DFT results

amorphous In-Ga-Zn oxide (In:Ga:Zn = 2:3:1), O atom (bonded to 1 In and 2 Ga; 3.74 Å from the defect) at an O vacancy holding two H (charge 0; as two H on metals; the missing O was bonded to 2 In and 2 Ga; nearest metals Ga at 2.2 Å, In at 2.3 Å, In at 2.4 Å, Ga at 2.5 Å and In at 3.4 Å) by HSE06 on r2SCAN geometries (remark: such values missed their lab check; a learned potential made the glass) => electric quadrupole coupling constant C_Q of the O-17 nucleus 5.92 MHz
amorphous indium gallium zinc oxide with an atomic ratio of In:Ga:Zn = 1:4:1, O atom (bonded to 3 Ga; 2.48 Å from the defect) at interstitial H (charge -1; as H on metal; nearest metals Ga at 1.7 Å, Ga at 1.8 Å, Ga at 2.6 Å, Zn at 2.7 Å and In at 3.1 Å) by r²SCAN (remark: such values missed their lab check; a learned potential made the glass; usually not the lowest form at this charge) => electric quadrupole coupling constant C_Q of the O-17 nucleus 5.66 MHz, quadrupolar asymmetry 0.41
amorphous indium gallium zinc oxide with an atomic ratio of In:Ga:Zn = 5:1:6, O atom (bonded to 2 In and 2 Zn; 3.10 Å from the defect) at interstitial H (charge -1; as H on metal; nearest metals Zn at 1.7 Å, In at 1.9 Å, Zn at 2.2 Å, Zn at 3.3 Å and In at 3.5 Å) by HSE06 on r2SCAN geometries (remark: such values missed their lab check; a learned potential made the glass; usually not the lowest form at this charge; the sign means little, as η is near 1) => electric quadrupole coupling constant C_Q of the O-17 nucleus -3.04 MHz
amorphous indium-zinc oxide (1:2 In:Zn), O atom (bonded to 2 In and 2 Zn; 2.45 Å from the defect) at an O vacancy with one H 2.9 Å away (charge -1; as H on metal; the missing O was bonded to 1 In and 3 Zn; the metals nearest to the vacant site are Zn at 1.5 Å, Zn at 1.6 Å, Zn at 1.9 Å, In at 2.7 Å and In at 2.9 Å) by r²SCAN (remark: such values missed their lab check; a learned potential made the glass; metals trap two of the electrons, and in HSE06 such forms are almost never as stable as charge +1) => electric quadrupole coupling constant C_Q of the O-17 nucleus 2.80 MHz, quadrupolar asymmetry 0.71
amorphous indium-gallium oxide (3:1 In:Ga), O atom (bonded to 3 In and 1 Ga; 2.54 Å from the defect) at interstitial H (charge -1; as H on metal; nearest metals In at 1.8 Å, In at 2.3 Å, Ga at 2.4 Å, Ga at 2.6 Å and Ga at 2.9 Å) by r²SCAN (remark: such values missed their lab check; a learned potential made the glass; it may ionize in a larger cell; usually not the lowest form at this charge) => electric quadrupole coupling constant C_Q of the O-17 nucleus 3.58 MHz, quadrupolar asymmetry 0.40
Ga2O3 in the amorphous phase, O atom (bonded to 3 Ga; 2.73 Å from the defect) at an O vacancy holding one H (charge +1; as H on metal; the missing O was bonded to 3 Ga; nearest metals Ga at 1.6 Å, Ga at 2.8 Å, Ga at 3.0 Å, Ga at 3.1 Å and Ga at 3.3 Å) by r²SCAN (remark: such values missed their lab check; a learned potential made the glass) => electric quadrupole coupling constant C_Q of the O-17 nucleus 5.05 MHz, quadrupolar asymmetry 0.54
amorphous Ga-Zn oxide (Ga:Zn = 2:1), O atom (bonded to 2 Ga and 1 Zn; 3.17 Å from the defect) at interstitial H (charge -1; as a hydroxyl; nearest metals Ga at 2.4 Å, Zn at 2.4 Å, Zn at 2.5 Å, Ga at 3.0 Å and Ga at 3.4 Å) by LAK on r2SCAN geometries (remark: such values missed their lab check; a learned potential made the glass; metals trap two of the electrons; includes a lasting rearrangement of the glass) => electric quadrupole coupling constant C_Q of the O-17 nucleus 4.72 MHz
amorphous In-Ga-Zn oxide (In:Ga:Zn = 2:1:3), O atom (bonded to 2 In, 1 Ga and 1 Zn at 1.95 to 2.49 Å), defect-free, quenched sample 3 by r2SCAN with semicore states (remark: such values missed their lab check; a learned potential made the glass; the sign means little, as η is near 1) => electric quadrupole coupling constant C_Q of the O-17 nucleus 2.96 MHz